According to r2SCAN+SOC, Ca5RhPd4 (P4/mmm) has an electronic density of states near the Fermi level (within about 0.2 eV) of 0.363 states/eV per atom.

According to AM05, TiCoAl2 (P4/mmm) has an electronic density of states near the Fermi level (within about 0.4 eV) of 0.771 states/eV per atom.

According to r2SCAN meta-GGA, ordered Mg0.25Cd0.75Se0.25Te0.75 (P3m1) has a me* of 0.14 m₀.

At the DFT (PBEsol) level, a BaPtTeO6(11-20) slab (P312) (10.5 Å film) (remark: doubtful: the cells may differ in a second way, such as a distortion that only some of them made, so their differences needn't come from the stated change) shows an IP of 5.46 eV.

According to rVV10, zirconium-site niobium (Nb_Zr) in Y4ZrSi3 (P-31m) (1 in 4) has an electronic density of states near the Fermi level (within about 0.4 eV) of 0.770 states/eV per atom.

According to r2SCAN meta-GGA, an ordered InAs0.4Sb0.6(110) slab (C2/m) (7.8 Å film) (remark: doubtful) has a work function of 4.39 eV.

According to DFT (PBEsol), NbV4Fe5 (P4/mmm) has a polycrystalline shear wave velocity of 3.188 km s⁻¹ and a θD from elastic constants of 468.2 K.

According to r2SCAN meta-GGA, Nb3GaC (Cmcm) has an electronic density of states near the Fermi level (within about 0.4 eV) of 0.419 states/eV per atom.

At the r2SCAN meta-GGA level, selenium-site bromine (Br_Se) in SrLaAsSe (R3m) (1 in 7) (remark: doubtful) shows a ΔE_sub of 0.45 eV.

At the HISS level, a PtCu6(001) slab (I4/mmm) (11.4 Å film) shows a work function of 4.24 eV.

According to DFT (PBEsol), a TaRhNiZn(100) slab (I-4m2) (5.8 Å film) has a surface energy of 2.53 J m-2.

At the HSE06 hybrid DFT level, palladium-site nickel (Ni_Pd) in pyrite-type palladium diselenide (1 in 8) shows a ΔE_sub of 0.29 eV.